amorphous In-Ga-Zn-O (In:Ga:Zn = 1:4:1), H atom (neighbours Ga at 1.56 Å (which has 3 O); nearest O at 2.66 and 2.74 Å; H at 2.25 Å) at an O vacancy holding two H (charge 0; as two H on metals; the missing O was bonded to 1 In, 1 Ga and 1 Zn; nearest metals Ga at 1.7 Å, Zn at 2.1 Å, In at 2.3 Å, Ga at 3.3 Å and Ga at 3.7 Å)
functional: LAK on r2SCAN geometries
remark: such values missed their lab check, which had only other elements; a learned potential made the glass
quadrupolar coupling C_Q(²H): 0.074 MHz
asymmetry parameter η of the electric field gradient tensor: 0.14

reaction Cu(hfac)(vtms)(g) + 2 Al(CH3)3(g) + 2 H2(g) → CuAl(s) + Al(hfac)(CH3)2(g) + vtms(g) + 4 CH4(g), hfac: hexafluoroacetylacetonate, vtms: vinyltrimethylsilane, SiC5H12
functional: CCSD(T) with measured sublimation enthalpies and rev-vdW-DF2's formation energy of the solid
enthalpy of reaction at 298 K: -4.44 eV

rutile SnO2 [P42/mnm], Pt on Sn's site, net spin 1 μB at charge +1 and 0 μB at charge 0
functional: HISS
remark: such values missed their lab check
E_em for electron capture at q = +1 (vertical, if radiative): 2.12 eV
Franck-Condon photoionization energy for electron release from charge 0: 3.73 eV
vertical transition energy for radiative hole capture, initial charge state 0: 0.32 eV
vertical photoionization energy for hole emission from charge state +1: 1.93 eV

surface obtained from hydroxylated MgO(111) (13.1 bridging OH per nm²) by 1.1 OH-to-F substitutions per nm², reaction OH(surface) + HF(g) → F(surface) + H2O(g), 0.92 nm² slab cell
functional: RPBE//r2SCAN+rVV10
remark: not checked against measurements
average reaction energy from zero to this coverage: -1.04 eV

(0001) face of wurtzite-structure ZnO after hydroxylation, carrying 5.6 OH bridges per nm², surface Zn atom (bonded to 3 O, and to Cl of the adsorbate; 1.4 Å below the adsorbate-free surface's top heavy atom; Zn-O 1.92 to 1.96 Å, Zn-adsorbate Cl 2.41 Å) beside intact adsorbed HfCl4, at a coverage of 0.92/nm²
functional: HSE06 ΔSCF on r2SCAN+rVV10 geometries
remark: its lab check passed, but had no case like this; the slab has an unscreened polarization field; the slab's own field lowers the top's lines by roughly 0.2 eV against the substrate's; a bond of the surface opens
Zn 2p3/2 CLS relative to the substrate component: 0.48 eV

the reactant complex of the gas-phase ligand exchange SnCl2 + AlH(CH3)2 → SnHCl + Al(CH3)2Cl, singlet
functional: ωB97X-D3(BJ)
d(Al–Cl) for the bond formed by the reaction: 2.28 Å
Mayer bond order of the Al–Cl bond formed in the reaction: 0.67

near-interfacial C-on-O defect (H added) in Al2O3 (amorphous) on In2O3(001) (bixbyite), in the bixbyite In2O3 region, d = 2.5 Å from interface 1
functional: HSE06
remark: one site in one model; includes a wider rearrangement of the stack; the passivant doesn't stay bonded at the defect; its depth differs with its charge; not checked against measurements
binding energy (positive if bound) relative to interstitial H 7.3 Å into the bixbyite In2O3 (Fermi level at the CBM of bixbyite In2O3): 0.03 eV

4H-silicon carbide, gallium–oxygen complex (Ga_Si–O_i), 4H polytype, charge 0, spin 1/2, on the quasi-cubic site of Si, about Cs symmetry, nucleus: Si with 4 C at 1.81 to 1.88 Å, 1.81 Å from the atom with the most spin, mean of 2 alike
functional: HSE06
net unpaired spin inside the atomic Voronoi polyhedron: 0.008 electrons
s-projected spin magnetization within the atom's PAW sphere: -0.004 electrons
p-orbital spin population in the atom's PAW sphere: -0.011 electrons
integrated d spin density inside the atomic PAW sphere: 0.012 electrons

beta-gallium oxide, nitrogen–zinc complex (N_O–Zn_Ga), defect charge 0, 3-fold O site (O–Ga 1.84–1.94 Å) and 4-fold Ga site (Ga–O 1.84–1.87 Å)
functional: r2SCAN
Ga Bader charge (one atom, 3.9 Å from the defect center): 1.90 e
O Bader charge (one atom, 4.8 Å from the defect center): -1.29 e

gallium nitride (GaN) [P63mc], cobalt on the gallium sublattice at a threading mixed dislocation with b = 1/3⟨11-23⟩, 1/3⟨11-23⟩(1-100) slip system, dislocation line along [0001], lowest-energy core configuration found, 1 defect per 10.4 Å of dislocation length
functional: r2SCAN
remark: an electronic state is unsure
d_min(Co–X) in bulk, X = any neighboring atom, charge state -1: 2.01 Å
Löwdin atomic charge on Co in the bulk (q = -1): 1.22 e
Hirshfeld magnetic moment of Co in the bulk in charge state -1: 2.50 μB

two-Si-backed N dangling-bond trap near Si3N4 on polar-face Al0.25Ga0.75N, 4.8 Å into the amorphous Si3N4 from interface 2, the N face, (000-1), of Al0.25Ga0.75N against Si3N4, total charge 0, reaction: N-H + H′2 → N-H′ + HH′
functional: r2SCAN+rVV10
remark: one path at one site in one model; not checked against measurements
reaction energy ΔE_r (E_FS − E_IS): 0.00 eV

SiHI2 adsorbed on a silicon-terminated Mo3Si(110) slab precovered with 4.4 chlorine atoms per nm², slab cell with a surface area of 1.35 nm²
functional: rev-vdW-DF2
remark: this method missed its lab check on clean surfaces; the layer rearranges into a higher form than its reference, and a lower one may exist
formation energy relative to HI(g), SiH4(g) and H2(g): -3.37 eV

decomposition SiF3N(CH3)2* → N(CH3)2* + SiF3* on MoSi2(110) (tetragonal, Mo/Si-terminated)
functional: rev-vdW-DF2
remark: this method missed its lab check; DFT didn't follow the whole path
activation energy from the adsorbed reactant: 0.39 eV
transition-state energy relative to the gas-phase reactant: -0.35 eV

sapphire (alumina), sodium on the aluminum site, charge +1, spin 3/2, about C3 symmetry, nucleus: O with 4 Al at 1.87 to 2.03 Å, 2.17 Å from the atom with the most spin, mean of 3 alike
functional: r2SCAN on HSE06 geometries
remark: the ground state is unsure
C_Q(¹⁷O): -5.02 MHz
net unpaired spin inside the atomic Voronoi polyhedron: 0.288 electrons

alpha-quartz silica, fluorine–hafnium complex (F_O–Hf_Si), N↑ − N↓ equivalent to 1 μB at q = 0 and 0 μB at q = -1, higher-lying local minimum at q = 0
functional: r2SCAN
remark: one charge is never the lowest (negative U); it has rearranged away from the named sites; one vibration describes it poorly; such barriers missed their lab check, and real ones can be far lower
electron capture barrier E_b (classical, CCD, initial charge state q = 0): 0.00 eV
non-radiative electron-capture barrier by Marcus theory, starting from charge state 0: 0.04 eV
height of the crossing point above the initial-state minimum in the configuration coordinate diagram, hole capture at q = -1: 1.31 eV
hole capture barrier from Marcus theory (initial charge state -1): 0.15 eV

Si dangling bond (backed by two C and one N) with added SH near the interface of nitrided SiO2 on 4H-SiC(11-20), 0.7 Å from interface 1, 4H-SiC side
functional: HISS
remark: one site in one model; shallow levels aren't counted; a lower structure may be missing; its depth differs with its charge
stable net charge throughout the forbidden gap of the 4H polytype of SiC: 0.00 e

Mo3Al [Pm-3n], dissolved Ta, rich limits set by the pure elements or spontaneous vacancies, ignoring other compounds
functional: PBEsol on r2SCAN geometries
remark: the same calculation in r2SCAN missed its lab check; this route is in doubt
equilibrium activation energy Q for diffusion via Mo vacancies in the Mo-rich limit, measured from its lowest-energy site: 6.88 eV
activation energy for Mo-vacancy-mediated diffusion at equilibrium under Al-rich conditions, referenced to the most stable site: 6.56 eV

amorphous Si3N4 with 4.3 NH2 and 4.3 NH per nm², etch step (*N)3Si(NH2) + HF(g) + HF(g) → (*N)3SiF + HF(g) + NH3(g) (HF replacing NH2, with a second HF as the proton's relay), at one SiN₄ unit with initial-state Si–N distances of 1.73, 1.73, 1.79 and 1.79 Å, lateral cell area 1.16 nm²
functional: HSE06-D3(BJ)//r2SCAN+rVV10
remark: not checked against measurements; a proton is already shared or passed in the adsorbed state; one patch of a glass that a learned potential made; one site of one small amorphous model; the surface is metastable, as it has a lower form
total adsorption energy of both molecules before reaction, negative if bound: -1.75 eV

gaseous Mn(OH)(Me-amd)⁻, quintet, anion of: (N,N'-dimethylacetamidinato)(hydroxo)manganese
functional: ωB97X-D3(BJ)
stockholder (Hirshfeld) charge on Mn: -0.05 e
Hirshfeld partial charge of the OH fragment: -0.42 e
Hirshfeld charge on the N,N'-dimethylacetamidinato ligand: -0.52 e
Hirshfeld ρ_s(Mn): 3.99
spin population (Hirshfeld) of the hydroxido ligand: 0.03
Hirshfeld spin population on the N,N'-dimethylacetamidinato ligand: -0.01

Zn occupying an Al site at the coincidence-site-lattice Σ5 (310)[001] symmetric tilt boundary in θ-CuAl2, segregation site: most compressed Al, boundary area per solute atom = 0.91 nm²
functional: r2SCAN
remark: not checked against measurements
ΔE_seg from a substitutional site in bulk CuAl2 (negative = attractive): -0.23 eV

clean tantalum (110) surface, ordered monolayer of the carboxylic acid C12H24O3 (R-COOH → RCOO* + ½ H2, R = 11-hydroxyundecyl), packing density 3.72 molecules/nm², 2 per supercell
functional: BEEF-vdW on rev-vdW-DF2 geometries
remark: this kind of calculation missed its lab check; such changes were mostly too negative; a carboxylate has bent over, and binds through its carbon too
ΔΦ: -0.98 eV

the reaction CH3CH2OH* → CH3CH2O* + H* on Ru(0001) precovered with 2.9 CH2CHCH2 per nm², 1.02 nm² cell
functional: r2SCAN+rVV10//rev-vdW-DF2
remark: the same calculation in rev-vdW-DF2 missed its lab check on clean surfaces' barriers; any barrier to entering the layer is left out
transition-state energy relative to the gas-phase reactant: -0.23 eV

the gas-phase protolysis GeCl3OH + H2O → GeCl2(OH)2 + HCl
functional: ωB97M-V//ωB97X-D3(BJ)
ΔH_r(T = 298 K): 23.0 kJ mol⁻¹
Gibbs free energy change for the reaction at 100 °C and 1 bar: 23.8 kJ mol⁻¹
Gibbs free energy change for the reaction at 200 °C and 1 bar: 23.9 kJ mol⁻¹
Gibbs free energy change for the reaction at 300 °C and 1 bar: 23.8 kJ mol⁻¹
Gibbs free energy change for the reaction at 400 °C and 1 bar: 23.6 kJ mol⁻¹

amorphous In-Ga-Zn oxide (In:Ga:Zn = 1:3:2), Zn atom (bonded to 4 O; 3.35 Å from the defect) at an O vacancy (charge +2; the missing O was bonded to 1 In, 1 Ga and 2 Zn; nearest metals Ga at 1.9 Å, Zn at 2.3 Å, Zn at 2.3 Å, In at 2.8 Å and Zn at 3.4 Å)
functional: r2SCAN
remark: such values missed their lab check; a learned potential made the glass
zinc-67 quadrupolar coupling C_Q: -15.6 MHz
asymmetry parameter η of the electric field gradient tensor: 0.18